Computed values

ThTe2I2 (space group C2/m), T/K = 600 by r²SCAN+rVV10 → median speed of heat-carrying phonons along the highest-κ direction 1.1 km s⁻¹, median heat-carrier lifetime in the most thermally conductive direction 8.9 ps
Ti2Ag (space group I4/mmm), T/K = 600 by r2SCAN → median heat-carrier speed in the least thermally conductive direction 2.4 km s⁻¹, median τ_ph (heat carriers, lowest-κ direction) 5.2 ps
Zn4(P2S6)3 (space group C2/m), T/K = 300 by r²SCAN+rVV10 → median speed of heat-carrying phonons along the highest-κ direction 2.0 km s⁻¹, median heat-carrier lifetime in the most thermally conductive direction 13 ps
GaV2O5 (space group C2/c), T/K = 300 by r²SCAN+U → median heat-carrier speed in the least thermally conductive direction 1.9 km s⁻¹, median τ_ph (heat carriers, lowest-κ direction) 2.4 ps
BaCrP2O7 (space group P-1), T/K = 300 by r²SCAN+U → median heat-carrier speed in the least thermally conductive direction 1.5 km s⁻¹, median τ_ph (heat carriers, lowest-κ direction) 8.2 ps
Ga2SeS2 (space group Imm2), T/K = 300 by r2SCAN → median speed of heat-carrying phonons along the highest-κ direction 2.0 km s⁻¹, median heat-carrier lifetime in the most thermally conductive direction 17 ps
monoclinic InSe, T/K = 600 by r²SCAN+rVV10 → median heat-carrier speed in the least thermally conductive direction 1.0 km s⁻¹, median τ_ph (heat carriers, lowest-κ direction) 9.6 ps
TiSb3S8 (space group R-3m), T/K = 600 by r²SCAN+rVV10 → median heat-carrier speed in the least thermally conductive direction 1.6 km s⁻¹, median τ_ph (heat carriers, lowest-κ direction) 37 ps
Ba2ZnBiP (space group P21/m), T/K = 300 by r²SCAN+rVV10 → median heat-carrier speed in the least thermally conductive direction 1.0 km s⁻¹, median τ_ph (heat carriers, lowest-κ direction) 17 ps
ZnAu2O4 (space group I41/amd), at 600 K by r2SCAN → median heat-carrier speed in the least thermally conductive direction 1.1 km s⁻¹, median τ_ph (heat carriers, lowest-κ direction) 11 ps
Cu3Nb2O8 (space group P-1), T/K = 300 by r2SCAN → median heat-carrier speed in the least thermally conductive direction 1.4 km s⁻¹, median τ_ph (heat carriers, lowest-κ direction) 4.8 ps
KBiO2 (space group C2/c), T/K = 300 by r2SCAN → median speed of heat-carrying phonons along the highest-κ direction 1.6 km s⁻¹, median heat-carrier lifetime in the most thermally conductive direction 16 ps
La2CuZnAs2O2 (space group P-4m2), T/K = 300 by r2SCAN → median speed of heat-carrying phonons along the highest-κ direction 1.9 km s⁻¹, median heat-carrier lifetime in the most thermally conductive direction 7.0 ps
LaBiO2Se (space group P21/m), T/K = 300 by r2SCAN → median speed of heat-carrying phonons along the highest-κ direction 1.5 km s⁻¹, median heat-carrier lifetime in the most thermally conductive direction 5.9 ps
BaNdCuO2(BO3) (space group P4bm), at 300 K by r2SCAN → median speed of heat-carrying phonons along the highest-κ direction 2.1 km s⁻¹, median heat-carrier lifetime in the most thermally conductive direction 5.3 ps
CaMo2O4 (space group Pmmn), T/K = 600 by r²SCAN+U → median heat-carrier speed in the least thermally conductive direction 2.4 km s⁻¹, median τ_ph (heat carriers, lowest-κ direction) 6.4 ps